Computed values

With r²SCAN, we obtain for tetragonal Pt2PuSi2 (P4/nmm) (under biaxial strain of +1% in the (001) plane) (remark: not the ground state) an average volume per atom of 17.7 A^3/atom.
Calculations on monoclinic CdPtIr5La2 (Cm) (pressurized to 10 GPa) with r²SCAN yield a longest La–neighbour distance in the first coordination sphere of 3.800 Å and a change in cell volume of -5.613 %.
With SevenNet-l3i5 (machine-learned potential), we obtain for monoclinic FeHf5 (C2/m) a lowest optical-branch frequency at the BZ center (negative for an imaginary mode) of 57.68 cm⁻¹.
With HSE06, we obtain for rhombohedral Al7Sb5As2 (R3m) a theoretical band-gap energy of 1.15 eV.
Calculations on Cd2SnZn2Te5 (Cm) with GGA-PBEsol yield a unit-cell parameter a of 7.918 Å, a b lattice parameter of 22.73 Å, a lattice parameter c of 4.438 Å, a ρ of 5.583 g/cc and a mean nearest-neighbour (NN) spacing of 2.709 Å.
With GGA-PBEsol, we obtain for MnFeNi6 (P4/mmm) (at 2 GPa) an average volume per atom of 10.6 A^3/atom.
Calculations on orthorhombic PtLa4Se3 (Cmmm) (+0.5% axial strain in the [010] direction) with r²SCAN yield a longest Se–neighbour distance in the first coordination sphere of 3.155 Å and a ⟨ε_⊥⟩ of -0.096 %.
With MS1, we obtain for α-tungsten monoboride (under biaxial strain of +1% in the (110) plane) a near-Fermi-level density of states (DOS, window half-width ≈ 0.2 eV) of 0.299 states/eV per atom.